Simulation summary

r2SCAN predicts that rhombohedral Mg5Ag [R32] has a real part of the dielectric constant at a wavelength of 633 nm of -36 and an absorptive part ε_2 of the complex permittivity for 633 nm light of 17.
r2SCAN+U gives orthorhombic Mo2O3F [Cmcm] a distance between the nearest molybdenum and oxygen atoms of 2.00 Å and a distance between the nearest molybdenum and fluorine atoms of 2.14 Å.
r2SCAN gives rhombohedral Rh2IrIn4 [R-3m] a spectral reflectance R(λ) at 450 nm of 39 %, a spectral reflectance R(λ) at 550 nm of 53 %, a spectral reflectance R(λ) at 633 nm of 58 % and a spectral reflectance R(λ) at 650 nm of 57 %.
HSE06 gives hexagonal LiSr2CuP2 [P-6m2] a computed band gap of 1.34 eV.
r2SCAN+U shifted to the HSE06 gap gives monoclinic Rb6ZnCoO5 [Cm] an index of refraction at 589 nm for light polarized 35° from the c-axis of 1.79, a b-axis refractive index at 589 nm of 1.84 and a refractive index at 589 nm for light polarized at 39° to a of 1.87.
r2SCAN+rVV10 predicts that RbLiPbCl4 [P21/m] has an atomic volume of 27.0 A^3/atom.
r2SCAN predicts that orthorhombic Sr3Zn2In [Cmmm] has a V_zz at the Zn nucleus of -0.98 ×10²¹ V/m², a zinc electric field gradient (EFG) asymmetry parameter of 0.40, an absolute value of eQV_zz/h at the zinc nucleus of 2.90 MHz, a Zn NQR frequency ν_NQR (highest line) of 0.844 MHz, a V_zz at the In nucleus of 3.77 ×10²¹ V/m² and an indium electric field gradient (EFG) asymmetry parameter of 0.02.
r2SCAN+rVV10 predicts that BiCu2Se3 [Cc] has a computed E_gap with SO coupling of 0.00 eV.